DFT results

Within r²SCAN, the (110) surface of SrInTaO5 (space group C2/c) (ending in O over SrIn, O and O) is found to have an outward relaxation of surface O atoms relative to the slab center of -0.06 Å. Within r²SCAN, the (105) surface of Ba2Ag2CoO2Se2 (space group I4/mmm) (ending in half a plane of O over Ag) is found to have an outward relaxation of surface O atoms relative to the slab center of -0.51 Å. Within r²SCAN, the (100) surface of Nb2RuB2 (space group P4/mnc) (ending in Nb over Nb and 2 B) is found to have an outward relaxation of surface Nb atoms relative to the slab center of -0.16 Å. Within r²SCAN, the (100) surface of Y2OS2 (space group P21/c) (ending in S over Y) is found to have an outward relaxation of surface S atoms relative to the slab center of -0.07 Å. Within r²SCAN, a (100)-oriented MnFeB₂ surface (space group P2₁/m) (outermost layer MnB, subsurface FeB) is found to have an outward relaxation of surface Mn atoms relative to the slab center of 0.02 Å and an outward relaxation of surface B atoms relative to the slab center of -0.14 Å. Within r²SCAN, a (010)-oriented Sc₂Ti₂O₇ surface (space group C2/m) (outermost layer Sc, subsurface 2 O) is found to have an outward relaxation of surface Sc atoms relative to the slab center of -0.27 Å. a (110)-oriented Sr₂Ge₃O₈ surface (space group C2/m) (outermost layer O, subsurface O and SrGe) was studied in r²SCAN, where its outward relaxation of surface O atoms relative to the slab center equals 0.32 Å. Within r2SCAN+U+rVV10, the (103) surface of Ca3Fe2O5Cl2 (space group I4/mmm) (ending in half a plane of Ca over Cl) is found to have an outward relaxation of surface Ca atoms relative to the slab center of -0.57 Å. Within r²SCAN, a (110)-oriented lithium tetrafluoroantimonate surface (space group P2₁3) (outermost layer SbF, subsurface F) is found to have an outward relaxation of surface Sb atoms relative to the slab center of -0.05 Å and an outward relaxation of surface F atoms relative to the slab center of 0.36 Å. a (100)-oriented AgAsSe surface (space group P2₁) (outermost layer Ag, subsurface As) was studied in r²SCAN, where its outward relaxation of surface Ag atoms relative to the slab center equals -1.81 Å. a (11-20)-oriented ZnMnS₂ surface (space group P3m1) (outermost layer ZnMnS₂, subsurface ZnMnS₂) was studied in r²SCAN, where its outward relaxation of surface Zn atoms relative to the slab center equals -0.46 Å and its outward relaxation of surface Mn atoms relative to the slab center equals -0.36 Å. A (001) slab of Fe₂O₂(TeO₃) (space group P2₁/c) (outermost layer O, subsurface O and Fe) was studied in r2SCAN+U, where its outward relaxation of surface O atoms relative to the slab center equals -0.05 Å. a (101)-oriented Ca₇NbSi₂N₉ surface (space group P2₁/m) (outermost layer N, subsurface Ca) was studied in r²SCAN, where its outward relaxation of surface N atoms relative to the slab center equals -0.15 Å. Within r²SCAN, a (101)-oriented Ti₄TaC₄ surface (space group I4/m) (outermost layer Ti, subsurface C and Ti) is found to have an outward relaxation of surface Ti atoms relative to the slab center of -0.14 Å. a (0001)-oriented 2H-gold surface (outermost layer Au, subsurface Au) was studied in r²SCAN, where its outward relaxation of surface Au atoms relative to the slab center equals 0.00 Å. a (103)-oriented Ba₂TaO₄ surface (space group I4/mmm) (outermost layer half a plane of O, subsurface O and Ba) was studied in r²SCAN, where its outward relaxation of surface O atoms relative to the slab center equals -0.30 Å. Within r²SCAN, a (0001)-oriented lithium closo-decaborate surface (space group P6₄22) (outermost layer 2 H, subsurface Li) is found to have an outward relaxation of surface H atoms relative to the slab center of 0.04 Å. a (11-26)-oriented NaVSe₂ surface (space group R-3m) (outermost layer Se, subsurface NaV) was studied in r²SCAN, where its outward relaxation of surface Se atoms relative to the slab center equals 0.03 Å. Within r²SCAN, a (01-15)-oriented barium phosphate surface (space group R-3m) (outermost layer 3 O, subsurface O) is found to have an outward relaxation of surface O atoms relative to the slab center of -0.11 Å. a (103)-oriented Ca₂Sb surface (space group I4/mmm) (outermost layer half a plane of Ca, subsurface Ca and Sb) was studied in r2SCAN+rVV10, where its outward relaxation of surface Ca atoms relative to the slab center equals -0.02 Å. a (100)-oriented cubic Laves phase HoIr₂ surface (outermost layer half a plane of Ir, subsurface Ho) was studied in r²SCAN, where its outward relaxation of surface Ir atoms relative to the slab center equals -0.18 Å. Within r2SCAN+rVV10, a (001)-oriented chalcopyrite-ordered In₀.₅Ga₀.₅As surface (outermost layer half a plane of As, subsurface InGa) is found to have an outward relaxation of surface As atoms relative to the slab center of 0.05 Å. Within r²SCAN, a (110)-oriented Mg₃W₂Al₁₈ surface (space group Fd-3m) (outermost layer half a plane of Al, subsurface half a plane of MgW, 2 Al, 2 Al, half a plane of Al and Mg₂WAl₄) is found to have an outward relaxation of surface Al atoms relative to the slab center of -0.23 Å. a (10-1)-oriented C₆H₈KN₅O₂ surface (space group C2/c) (outermost layer half a plane of K, subsurface 2 H) was studied in r2SCAN+rVV10, where its outward relaxation of surface K atoms relative to the slab center equals -0.01 Å.